Simulation summary

| formula | space group | case | method | remark | result |
|---|---|---|---|---|---|
| AuPt2Mo | P4/mmm | - | RPA@PBEsol | doubtful: it includes the strain energy of another functional's geometry | energy of formation -0.23 eV per atom |
| RhRu | P-6m2 | - | r2SCAN meta-GGA | - | density of states within about 0.2 eV of the Fermi level 1.073 states/eV per atom; mean Fermi velocity 4.727 10⁵ m/s; shear modulus (Hill average) 148.9 GPa; Young's modulus (Hill average) 385.6 GPa; elastic constant C11 541.9 GPa; elastic constant C12 191.4 GPa |
| In2SrO4 | P21/m | - | WC | doubtful: it includes the strain energy of another functional's geometry | energy of formation -1.99 eV per atom |
| AlGa3Ca | I4mm | in the unit cell of BaGa3Al | OFR2 | - | density of states within about 0.2 eV of the Fermi level 0.282 states/eV per atom |
| Al2AgCuSe2Te2 | P1 | - | HSE06 hybrid DFT | - | highest zone-centre vibration of the computed cell 354.8 cm⁻¹; energy of mixing from CuAlSeTe and AgAlSeTe in the Cc structure 7.588 meV/atom |
| ordered Cd0.5Hg0.5Se | R3m | - | DFT-LDA | - | lowest optical phonon at the zone centre (negative if imaginary) 17.34 cm⁻¹ |
| Rh2In3 | P-3m1 | -1.6% uniaxial strain along [0001] | HISS | - | volume 18.7 Å³ per atom |
| Y4PAsBi2 | P2/m | - | vdW-DF-cx | - | density of states within about 0.2 eV of the Fermi level 0.177 states/eV per atom |
| Sc4In3N7 | R3m | - | DFT (PBEsol) | - | elastic constant C13 100.8 GPa; elastic constant C33 379.3 GPa; elastic constant C44 103.3 GPa; Poisson's ratio (Hill average) 0.243; longitudinal speed of sound in a polycrystal 7.597 km/s; transverse speed of sound in a polycrystal 4.424 km/s |
| V | Im-3m | -0.75% [111] uniaxial strain | DFT (PBEsol) | - | resistivity times mean free path, ρλ (along c) 3.396 10⁻¹⁶ Ω m²; energy relative to the unstrained cell 0.144 meV/atom; uniaxial stress, positive in tension -0.496 GPa |
| AuAg2MnS4 | I-42m | biaxially strained by -0.5% in the (001) plane | r2SCAN meta-GGA | - | strain normal to the (001) plane 0.900 % |
| ordered Cd0.8Zn0.2Se0.4Te0.6 | R3m | - | DFT (PBEsol) | - | bulk modulus 45 GPa |